DFT results

When MoFe5 (space group C2/m) (on the lattice of MoCr5) is calculated with PBEsol, the lowest zone-center optical phonon frequency (negative if imaginary) is 156.3 cm⁻¹.
When Mg3CdO2S2 (space group #5) (cell parameters taken from Mg3ZnO2S2) is calculated with r²SCAN, the lowest zone-center optical phonon frequency (negative if imaginary) is 85.75 cm⁻¹, the mean clamped-ion dielectric constant is 4.088 and the isotropically averaged refractive index n(λ → ∞) is 2.022.
When InGaAl2O6 (space group R3m) is calculated with r²SCAN+D3(BJ), the lowest zone-center optical phonon frequency (negative if imaginary) is 101.1 cm⁻¹, the mean clamped-ion dielectric constant is 3.572, the isotropically averaged refractive index n(λ → ∞) is 1.890 and the birefringence Δn (n_e − n_o) is -0.039.
When Al2In2PAsSb2 (space group #42) is calculated with MACE-MPA-0 (machine-learned potential), the lowest zone-center optical phonon frequency (negative if imaginary) is 59.35 cm⁻¹.
We ran PBEsol on TaV2SiC4 (space group #156) ((10-10) biaxial strain, ε = +1%) and found that its lowest zone-center optical phonon frequency (negative if imaginary) is 72.42 cm⁻¹.
We ran PBEsol on BeZn3S2Se2 (space group #35) and found that its lowest zone-center optical phonon frequency (negative if imaginary) is 78.17 cm⁻¹, its mean clamped-ion dielectric constant is 6.459 and its isotropically averaged refractive index n(λ → ∞) is 2.542.
When La3Y3Bi3Te2Se (space group #8) is calculated with r²SCAN, the lowest zone-center optical phonon frequency (negative if imaginary) is 52.13 cm⁻¹.
When HgZn2Se3 (space group #44) is calculated with PBEsol, the lowest zone-center optical phonon frequency (negative if imaginary) is 33.21 cm⁻¹, the orientation-averaged phonon thermal conductivity at 300 K is 3.067 W/mK and the κ_l,avg (300 K, no isotope scattering) is 3.096 W/mK.
We ran PBEsol on ZrTi2N3 (space group #129) and found that its lowest zone-center optical phonon frequency (negative if imaginary) is 117.6 cm⁻¹.
We ran PET-OMAD-S (machine-learned potential) on TiAuGa (space group #216) and found that its lowest zone-center optical phonon frequency (negative if imaginary) is 185.9 cm⁻¹, its orientation-averaged phonon thermal conductivity at 300 K is 20.41 W/mK and its κ_l,avg (300 K, no isotope scattering) is 20.57 W/mK.
We ran PBEsol on HfTiN (space group P3m1) and found that its lowest zone-center optical phonon frequency (negative if imaginary) is 164.3 cm⁻¹.
We ran PBEsol on KBaP (space group #216) and found that its lowest zone-center optical phonon frequency (negative if imaginary) is 116.5 cm⁻¹ and its birefringence Δn (n_e − n_o) is 0.000.
When NiWO4 (space group #13) ((100) biaxial strain, ε = -3%) is calculated with SevenNet-l3i5 (machine-learned potential) (remark: not the ground state), the lowest zone-center optical phonon frequency (negative if imaginary) is 97.13 cm⁻¹.
We ran r²SCAN on Cu3Au-type VIr3 (uniaxially strained by +3% along [001]) and found that its lowest zone-center optical phonon frequency (negative if imaginary) is 91.42 cm⁻¹.
We ran Stillinger-Weber (force field) on CdHgSe2 (space group #8) ((001) biaxial strain, ε = +0.75%) and found that its lowest zone-center optical phonon frequency (negative if imaginary) is 53.28 cm⁻¹.
When InGa2BP4 (space group R3m) (-0.5% biaxial strain in the (0001) plane) is calculated with PET-OMat-S (machine-learned potential), the lowest zone-center optical phonon frequency (negative if imaginary) is 49.42 cm⁻¹.